Calculated properties

Compound & Space group & Functional & Remark & Formation energy per atom [eV per atom] \\
\hline
Sn$_{2}$Zr & I4/mcm & PET-MAD-S 1.6 (machine-learned potential) & doubtful & -0.33 \\
Hf2ZrVN4 & P3m1 & mBEEF & - & -1.52 \\
Al$_{4}$As$_{2}$PSb & I-42m & SCAN & doubtful: it includes the strain energy of another functional's geometry & -0.52 \\
HfO$_{7}$V$_{2}$ & Pa-3 & GGA-PBEsol & - & -2.75 \\